DFT results

r²SCAN+U gives BaCaMn2O5 (P4/mmm) a maximum phonon frequency of 728 cm-1, a highest zone-center longitudinal optical phonon frequency of 697 cm-1, a ⟨ω_ph⟩ of 316 cm-1, a Debye temperature θ_D from the average phonon frequency of 607 K, a largest gap in the vibrational density of states (VDOS) of 0 cm-1 and a vibrational zero-point energy of 58.9 meV/atom.